DFT results

DFT (r2SCAN) gives Au(C) in cubic diamond (C) (neutral defect with 3 unpaired electrons) a nearest-neighbor Au–C distance (4 C atoms) of 1.91 Å and an Au–C bond-stretching force constant (4 nearest C neighbours) of 23.5 eV/Å².
DFT (PBEsol) gives Au(i) in 3C-SiC (F-43m) (q = +1) (remark: from a small supercell, whose images affect the defect strongly) a nearest-neighbor Au–C distance (2 C atoms) of 2.04 Å, an Au–C bond-stretching force constant (2 nearest C neighbours) of 14.1 eV/Å², a d(Au–Si) to the closest Si atom of 2.26 Å, a radial force constant of the shortest Au–Si pair of 12.2 eV/Å², a 3rd to 4th shortest Au–C interatomic distance of 2.38 Å and a radial force constant per pair for the 3rd to 4th shortest Au–C distances of 2.7 eV/Å².